Computed values

the first transition state in the aqueous cleavage of the In-P bond of InCl2(H2O)-PH2 (a cluster model of InP) by acid hydrolysis with H3O⁺, 3 further explicit waters, etchant at 1 mol/L, hydrolysis; at this point: 2 H transfers by B3LYP-D4/C-PCM → length of the In–P bond to the leaving group 2.528 Å, imaginary frequency magnitude 1113 1/cm
third first-order saddle point in the H2O2-driven aqueous oxidation of the In-P bond of the InP cluster model In(OH)2(H2O)-PH2, no further explicit waters, etchant at 1 mol/L, multistep oxidation; at this point: P-O forms, In-P breaks, O-O breaks and H transfer by B3LYP-D4/C-PCM → length of the In–P bond to the leaving group 2.996 Å, imaginary frequency magnitude 575 1/cm
intermediate formed during In–P scission of In(OH)2(H2O)-PH2 (InP model cluster) by OH⁻ in water, 3 further explicit waters, etchant at 1 mol/L, hydrolysis; at this point: with the bond broken and no new group other than water on the metal by B3LYP-D4/C-PCM → length of the In–P bond to the leaving group 4.240 Å